Simulation summary

* TlRbKI3 [No. 15]: GGA-PBEsol formation energy -1.34 eV/atom
* AgSr2Ba2 [No. 123], cell parameters taken from Ba2Sr2Cu: r²SCAN mean distance to the nearest neighbour 3.409 Å, mean distance from the Ag site to its 6 nearest neighbours 3.158 Å
* Li2CaGeSe2S2 [Fmm2]: GGA-PBEsol transverse speed of sound in a polycrystal 2.349 km/s, elastic Debye temperature 284.3 K
* SnNiZr2 [No. 11]: HSE calculated band gap 0.00 eV
* TaAs [P-6m2]: SCAN density of states within about 0.2 eV of the Fermi level 0.140 states/eV per atom
* HfNiP [P63/mmc]: HSE volume 14.3 Å³/atom
* NbCrSr2O6 [No. 12], at a pressure of 4 GPa: GGA-PBEsol (remark: not the ground state) volume 11.7 Å³/atom
* Ga2ZnMgSr [No. 119]: vdW-DF-cx lowest optical phonon at the zone centre (negative if imaginary) 98.02 cm⁻¹
* vacancy-ordered double perovskite cesium hafnium bromide, cell parameters taken from Cs2HfCl6: GGA-PBEsol (remark: without LO-TO splitting) highest zone-center phonon frequency 211 cm-1
* Au2BrI [P42cm]: r2SCAN+D3(BJ) hole mass (harmonic mean over directions) 0.585 m_e
* ZrHf3Se8 [No. 164]: LDA (remark: doubtful: it includes the strain energy of another functional's geometry) formation energy -1.32 eV/atom
* BiZnTe [No. 31], cell parameters taken from NiBiTe: HSE calculated band gap 0.00 eV
* ZnCdO2 [No. 141]: r²SCAN volume 11.6 Å³/atom
* CuTa [No. 63]: optB88-vdW formation energy 0.09 eV/atom
* InGa5As6 [P31m], -3% uniaxial strain along [11-20]: LDA (remark: doubtful: the gap is so narrow that the bands may be crossed or inverted) calculated smallest direct gap 0.029 eV
* Mg3HgSeTe3 [No. 156]: PET-OMat-S (machine-learned potential) formation energy -0.77 eV/atom
* Cu5Ag [P2/m]: HSE density of states within about 0.4 eV of the Fermi level 0.240 states/eV per atom
* Sn3S4Se2 [No. 8]: r2SCAN+rVV10+SOC formation energy -0.53 eV/atom
* Mg2STe [No. 160]: GGA-PBEsol volume 27.6 Å³/atom
* Cd2HfSnO6 [R3], +3% biaxial strain in the (0001) plane, other dimensions held: r²SCAN (remark: without LO-TO splitting) highest zone-center phonon frequency 683 cm-1
* PZT 50/50 (Pb2ZrTiO6) [No. 8], -4.5% biaxial strain parallel to (010), zero out-of-plane strain: MACE-MPA-0 (machine-learned potential) energy relative to the unstrained cell 51.16 meV/atom, mean in-plane stress, positive in tension -14.26 GPa
* titanium tritelluride (TiTe3) [No. 11], at a pressure of 2 GPa: rVV10 lowest optical phonon at the zone centre (negative if imaginary) 34.67 cm⁻¹
* GaNiTi [No. 189], +1% biaxial strain parallel to (10-10), zero out-of-plane strain: LDA density of states within about 0.2 eV of the Fermi level 0.669 states/eV per atom
* Ca2SrBaS8 [No. 3]: optB88-vdW volume 25.4 Å³/atom
* V2ZrHfGe2 [No. 107], cell parameters taken from HfZrNb2Ge2: GGA-PBEsol (remark: without LO-TO splitting) highest zone-center phonon frequency 248 cm-1
* Ti3Ru [P4/mmm]: LDA+SOC density of states within about 0.2 eV of the Fermi level 1.292 states/eV per atom, mean Fermi velocity 2.754 10⁵ m/s
* PbSnIn7 [No. 149]: LDA density of states within about 0.4 eV of the Fermi level 0.433 states/eV per atom, highest zone-centre vibration of the computed cell 106.8 cm⁻¹, energy of mixing from In7Sn2 and In7Pb2 in the P-31m structure 0.804 meV/atom
* TiAg4S4 [No. 121]: GGA-PBEsol mean electron effective mass 0.92 m_e
* TlYTeS [No. 12]: PET-OMAD-S (machine-learned potential) volume 28.5 Å³/atom
* K3Ta2BiO9 [P-3m1], +2.25% biaxial strain in the (0001) plane: HSE calculated smallest direct gap 3.056 eV, energy relative to the unstrained cell 13.66 meV/atom, mean in-plane stress, positive in tension 7.253 GPa
* Pt6TaMg [No. 65]: r²SCAN formation energy -0.64 eV/atom
* SnCuSr [No. 194]: GGA-PBEsol elastic constant C33 43.69 GPa, elastic constant C44 25.31 GPa, Drude plasma energy (mean over directions) 4.348 eV, Drude plasma energy (in the basal plane) 5.178 eV, Drude plasma energy (along c) 1.755 eV, resistivity times mean free path, ρλ (mean over directions) 13.37 10⁻¹⁶ Ω m²